DFT results

* Sc2C [P-3m1]: r²SCAN near-Fermi-level density of states (DOS, window half-width ≈ 0.2 eV) 0.771 states/eV per atom, average electron speed at the Fermi level 2.211 10⁵ m/s, elastic stiffness coefficient c11 194.7 GPa, elastic stiffness coefficient c12 61.48 GPa, elastic stiffness coefficient c13 14.75 GPa, elastic stiffness coefficient c33 153.8 GPa
* BaV3O8 [C2/m], on the lattice of CaV3O8: r²SCAN net magnetization 0.08 μB per atom
* Cd3Pb3S2Se4 [P3m1]: N12 CBM effective mass 0.33 m0
* Al4B3Sb7 [Imm2]: r²SCAN directionally averaged hole effective mass (harmonic mean) 0.151 m0, Voigt–Reuss–Hill shear modulus 45.39 GPa, Hill-averaged Young's modulus 111.7 GPa, VRH Poisson's ratio 0.231, theoretical Vickers hardness (H_v, empirical model) 6.855 GPa
* BaZn2O3 [Immm]: PBEsol compression modulus 126 GPa
* V11Fe [Immm]: optB88-vdW near-Fermi-level density of states (DOS, window half-width ≈ 0.4 eV) 1.369 states/eV per atom
* BiAs2InSe2Te4 [Pm], +1.5% biaxial strain parallel to (001): r2SCAN+rVV10 lattice parameter a 7.450 Å, lattice parameter b 4.155 Å, cell parameter along the c axis 19.44 Å, density 6.389 g/cm³, nearest-neighbor distance averaged over all atoms 2.785 Å, shortest center-to-vertex distance in the Bi coordination polyhedron 2.939 Å
* Mg6Si2NF [Fm-3m], +0.8% biaxial strain parallel to (111): TPSS strain energy E_s 0.849 meV/atom, mean in-plane stress σ_∥ (positive = tensile) 1.161 GPa
* W2S3Se [R3m], R3m order with 5% unlike pairs: r2SCAN+D3(BJ)-ATM computed direct band gap 1.793 eV
* PbMnCdF6 [P312]: PET-OMat-S (machine-learned potential) elastic stiffness coefficient c44 28.46 GPa, VRH Poisson's ratio 0.346, longitudinal sound velocity v_l (polycrystalline) 4.001 km/s, speed of sound (shear waves, polycrystal) 1.943 km/s, Debye temperature Θ_D from the average sound velocity 253.2 K
* K4NiO4 [C2/m], NSP calculation: MS0 (remark: doubtful: it includes the strain energy of another functional's geometry) relative energy E_rel (FM-initialized state taken as zero) 919.1 meV per Ni atom
* Y2PdAu3Ga4 [P-4m2], using the Y2PdCu3Ga4 cell parameters: optB88-vdW+SOC near-Fermi-level density of states (DOS, window half-width ≈ 0.2 eV) 0.442 states/eV per atom